{"formula": "La2BeO4", "sg": "P21/c", "xc": "a learned potential, harmonic, on a structure that the potential relaxed and DFT didn't", "wavenumber of the lowest-lying q = 0 optical phonon computed with an ML potential (negative for an unstable mode) [cm^-1]": 70, "highest Γ-point phonon frequency without LO-TO splitting (machine-learning potential) [cm^-1]": 844, "lowest cell-doubling zone-boundary phonon frequency (MLIP, imaginary modes shown as negative) [cm^-1]": 34, "MLIP minimum phonon frequency ω_min (negative if imaginary, otherwise 0) [cm^-1]": 0, "MLIP maximum phonon frequency [cm^-1]": 875, "⟨ωph⟩ (ML potential) [cm^-1]": 363}
{"formula": "Lu2NiPd", "sg": "R-3m, rhombohedral", "xc": "r2SCAN", "density ρ [g cm⁻³]": 11.38, "energy of cohesion [eV/atom]": 5.02, "Fermi-level density of states [per eV per atom]": 0.563}
{"formula": "Cs2TiN2", "sg": "Ibam, orthorhombic", "xc": "G0W0 from r2SCAN", "smallest direct quasiparticle gap from G0W0 on top of r2SCAN [eV]": 2.49, "energy difference between the lowest direct and fundamental quasiparticle gaps (G₀W₀, r²SCAN starting point) [eV]": 0.02}
{"formula": "CsRbS", "sg": "Pnma", "case": "gap: HSE06, wavelength: 589, thickness: 500", "xc": "r2SCAN+rVV10 with independent particles and HSE06's gap, at long wavelengths", "independent-particle refractive index in the long-wavelength limit": 1.91, "Δn(ω→0) in the IPA": 0.022}
{"formula": "SrAs", "sg": "R-3m, rhombohedral", "xc": "r2SCAN+rVV10", "formation energy per atom [eV/atom]": -1.24}
{"formula": "tin telluride", "sg": "Cmc2_1, orthorhombic", "xc": "r2SCAN+rVV10", "calculated Kane energy EP of the lowest direct interband transition [eV]": 2.83}
{"formula": "Lu2MgSe4", "sg": "Fd-3m, cubic", "xc": "r2SCAN+rVV10", "mh* along the heaviest direction [m₀]": 0.89, "energy separation to the next band at the valence band maximum [eV]": 0.00, "smallest splitting between the lowest and next conduction bands near the conduction band minimum [eV]": 0.51, "smallest energy separation to the next band among states near the valence band maximum [eV]": 0.00}
{"formula": "layered cesium antimony iodide", "xc": "HSE06", "calculated band gap [eV]": 1.83, "observed": "band gap 2.05 eV (layered perovskite)"}